{"compound": "Ni4ScB", "space_group": "P6/mmm, #191", "method": "DFT-r2SCAN", "electrons per atom (filled shells, Sc 3d)": 1.8, "band centre from the Fermi level (filled shells, Sc 3d) [eV]": -2.60, "electrons per atom (filled shells, Ni 3d)": 8.8, "band centre from the Fermi level (filled shells, Ni 3d) [eV]": -2.25, "electrons per atom (filled shells, B 2p)": 2.7, "band centre from the Fermi level (filled shells, B 2p) [eV]": -4.77}
{"compound": "LaAgOS", "space_group": "P4bm", "method": "r2SCAN + spin-orbit coupling", "valence spin splitting [meV]": 0.00, "conduction spin splitting [meV]": 0.00, "conduction spin splitting coefficient α [eV Å]": 0.06}
{"compound": "Mo4GaLi2Cs3O16", "space_group": "I-42d, #122", "method": "DFT-r2SCAN", "electron mass (in the ab plane) [m_e]": 5.8, "electron mass (along c) [m_e]": 2.4}
{"compound": "ordered Rb0.25K0.5Li0.25I", "space_group": "Cmcm, #63", "method": "r2SCAN+rVV10", "electrons per atom (filled shells, Rb 4p)": 6.0, "band centre from the valence band top (filled shells, Rb 4p) [eV]": -9.89, "electrons per atom (filled shells, K 3p)": 6.0, "band centre from the valence band top (filled shells, K 3p) [eV]": -12.33, "electrons per atom (filled shells, I 5p)": 5.7, "band centre from the valence band top (filled shells, I 5p) [eV]": -0.85}